DFT results

With rev-vdW-DF2, we obtain for WMo2STeSe4 [Cm] a volume of 20.9 Å³ per atom.

With hybrid DFT (HSE06), we obtain for the (110) facet of Rb$_2$PtH$_6$ [No. 225] (11.9 Å thick film) a calculated smallest direct gap of 5.048 eV.

Calculations on a neutral Mg vacancy (10-fold site) in Mg10LaPd2 [P-1] (26-atom cell) with DFT (r2SCAN) yield a density of states within about 0.4 eV of the Fermi level of 0.519 states/eV per atom.

With HSE12s, we obtain for Mn on the Cu site (site 2 of 4) in Cu$_3$In$_2$GaSe$_6$ [No. 5] (on 1 of 6 sublattice sites) (remark: doubtful: the moment doesn't fit the electron count, so bands are partly filled on this k-mesh) a calculated widest gap near the Fermi level of 1.011 eV, a calculated gap between filled and empty levels of 0.000 eV, a net spin moment of the cell of 4.5 μB and a largest spin moment on one atom of 4.524 μB.

Calculations on ScCu$_3$Ag$_2$ [No. 160] with PET-MAD-S 1.6 (machine-learned potential) yield a bulk modulus of 92 GPa.

With HSE12s, we obtain for Pt$_2$NiPdAu$_2$Ga$_2$ [No. 99] a volume of 14.8 Å³ per atom.

Calculations on a sheet of Cu2MoSe4 [P-42m] (1 layer) with r2SCAN+rVV10 yield a calculated smallest direct gap of 1.488 eV.

Calculations on a (001) film of Sr$_2$Pd (roughly 10 angstroms thick) with SOGGA yield a work function of 2.37 eV.

Calculations on the (110) surface of Ti4FeZn [P4/mmm] (4.2 Å film) with DFT (PBEsol) yield a surface energy of 2.08 J/m².

With rMS-RPBEl, we obtain for the (100) facet of SrAu$_2$Sn$_2$ [No. 129] (4.6 Å thick film) (remark: doubtful) a density of states within about 0.2 eV of the Fermi level of 0.542 states/eV per atom.

Calculations on the (11$\bar{2}$0) facet of MgPbS$_2$ [No. 166] (7.8 Å thick film) with DFT (PBEsol) yield a surface energy of 0.51 J/m².

Calculations on P on the As site (site 1 of 2) in ordered CdSnAs$_{1.5}$Sb$_{0.5}$ [No. 5] (on 1 of 12 sublattice sites) with DFT (r2SCAN) yield a lattice constant a of 13.64 Å, a lattice constant b of 6.237 Å, a lattice constant c of 6.264 Å, a mean distance from the doped site to its 4 nearest neighbours of 2.565 Å and a change in volume per atom of -0.657 %.

With DFT-LDA, we obtain for a neutral As vacancy (next to 2 Ga and 2 In) in ordered In$_{0.4}$Ga$_{0.4}$Al$_{0.2}$As [No. 119] (30 atoms per supercell, pure elements as reference) (remark: doubtful: it includes the strain energy of another functional's geometry) a formation energy of 2.80 eV.

With HSEsol+SOC, we obtain for the (100) facet of CaTi$_2$Ir$_2$ [No. 139] (4.2 Å thick film) (remark: doubtful: it includes the strain energy of another functional's geometry) a surface energy of 1.75 J/m².

With DFT (PBEsol), we obtain for the (0001) facet of ScIr$_2$Ga$_4$ [No. 166] (20.7 Å thick film) a work function of 4.18 eV.

Calculations on a neutral Ni-on-Au antisite in Ni3AuC [Pm-3m] (35-atom cell) with DFT (PBEsol) yield a density of states within about 0.4 eV of the Fermi level of 0.957 states/eV per atom, a spin polarisation near the Fermi level of -10.11 %, a net spin moment of the cell of 1.568 μB and a largest spin moment on one atom of 0.686 μB.

Calculations on Rh on the Ti site in titanium dioxide-II [No. 60] (on 1 of 8 sublattice sites) with DFT (PBEsol) yield a substitution energy of 7.58 eV.

With HSE12+SOC, we obtain for a (010) film of Pb$_3$Sn$_2$Se$_5$ (slab thickness ca. 9 Å, Miller indices {100} referred to the underlying cubic lattice) an electron affinity of 4.04 eV.

Calculations on a neutral native Sc interstitial in Sc$_6$C$_2$PSe$_3$ [No. 2] (36 atoms per supercell, pure elements as reference) with hybrid DFT (HSE06) (remark: doubtful: it includes the strain energy of another functional's geometry) yield a formation energy of 4.66 eV.

With DFT (r2SCAN), we obtain for vanadium on the Hf site (site 2 of 2) in Hf$_3$Pd$_4$Bi$_2$Sb$_2$ [No. 42] (on 1 of 9 sublattice sites) a net spin moment of the cell of 1 μB and a largest spin moment on one atom of 1.998 μB.

Calculations on CaPt$_2$ [No. 194] with hybrid DFT (HSE06) (remark: doubtful: it includes the strain energy of another functional's geometry) yield a formation energy of -0.95 eV per atom.

With DFT (PBEsol), we obtain for TiTaCo$_2$AlNi$_3$ [No. 25] a density of 9.443 g/cm³, a mean distance to the nearest neighbour of 2.488 Å, a mean distance from Al to its 12 nearest neighbours of 2.623 Å and a mean distance from Ni to its 12 nearest neighbours of 2.582 Å.

With TPSS, we obtain for a sheet of SnTeS$_4$ [No. 31] (4 monolayers) (remark: doubtful) a mean electron effective mass of 0.44 electron masses.

Calculations on Re on the Cu site in 3R-copper aluminum oxide (on 1 of 16 sublattice sites) with DFT (r2SCAN) yield a substitution energy of 3.44 eV.

Calculations on TaNb$_2$WS$_8$ [No. 187] with GFN1-xTB (tight binding) yield a density of states within about 0.4 eV of the Fermi level of 0.678 states/eV per atom.

With PET-MAD-S 1.6 (machine-learned potential), we obtain for the (110) facet of Mg$_3$Y$_2$ [No. 123] (10.5 Å thick film) a surface energy of 0.92 J/m².

With EAM (force field), we obtain for Zr2AgAl [I4/mmm] a bulk modulus of 100 GPa.

With DFT (r2SCAN), we obtain for Zn on the Ga site (site 4 of 4) in Ga$_4$Al$_2$P$_3$Sb$_3$ [No. 156] (on 1 of 12 sublattice sites) (remark: doubtful) a net spin moment of the cell of 0.108 μB and a largest spin moment on one atom of 0.016 μB.

With hybrid DFT (HSE06), we obtain for a (110) film of FePd$_2$Zn (about 8 Å thick, with gallium in place of the outermost zinc) (remark: doubtful) a density of states within about 0.2 eV of the Fermi level of 0.288 states/eV per atom and a spin polarisation near the Fermi level of -6.37 %.

With WC, we obtain for a neutral As-on-P antisite defect (site 3 of 3) in Ga$_6$AlP$_3$As$_4$ [No. 44] (28-atom host supercell) a calculated widest gap near the Fermi level of 1.128 eV and a calculated gap between filled and empty levels of 1.128 eV.

With hybrid DFT (HSE06), we obtain for the (001) facet of Au$_8$Cu [No. 139] (5.9 Å thick film) a calculated band gap of 0.00 eV.

With revTPSS, we obtain for Ba$_2$SnPbRh$_2$Ge$_4$ [No. 38] (remark: doubtful: it includes the strain energy of another functional's geometry) an energy of mixing from BaSnRhGe2 and BaPbRhGe2 in the I4mm structure of -0.899 meV/atom.